{"compound": "monoclinic Cu3S3Sb", "method": "r2SCAN meta-GGA", "mean Bader basin volume (Cu) [Å³]": 13.8, "mean Bader basin volume (Sb) [Å³]": 23.6, "mean Bader basin volume (S) [Å³]": 22.7}
{"compound": "orthorhombic InPt2Sc", "space_group": "Cmcm, orthorhombic", "method": "r2SCAN meta-GGA", "mean Bader basin volume (Sc) [Å³]": 10.1, "mean Bader basin volume (Pt) [Å³]": 23.3, "mean Bader basin volume (In) [Å³]": 17.8}
{"compound": "monoclinic C13H16O3", "space_group": "P2_1, monoclinic", "method": "r²SCAN+rVV10", "mean Bader basin volume (C) [Å³]": 9.2, "mean Bader basin volume (H) [Å³]": 6.2, "mean Bader basin volume (O) [Å³]": 15.9}
{"compound": "tetragonal ordered Mg0.4Hg0.2Zn0.4Se", "space_group": "I-4m2, tetragonal", "method": "r²SCAN+rVV10", "mean Bader basin volume (Mg) [Å³]": 6.7, "mean Bader basin volume (Hg) [Å³]": 26.3, "mean Bader basin volume (Zn) [Å³]": 14.9, "mean Bader basin volume (Se) [Å³]": 36.2}